Calculated properties

According to PBEsol+SOC, AcCuTeO6 (space group P312) has a largest spin moment on one atom of 0.887 μB and a largest orbital moment on one atom, in size of 0.080 μB.

According to OFR2, Ga2NiS4 (space group C2/m, monoclinic) (-4.5% [010] uniaxial strain) has a largest spin moment on one atom of 1.249 μB.

Measurements on unstrained NiS2 (pyrite, Pa-3) find an ordered moment of 1.2 μB (for Ni, antiferromagnetic moment). According to HSEsol, NiS2 (space group Pa-3, cubic) (constrained to the AgS2 lattice) has a largest spin moment on one atom of 1.606 μB.

According to LDA, RuLa2KO6 (space group C2/m, monoclinic) (remark: not the ground state) has a largest spin moment on one atom of 1.904 μB.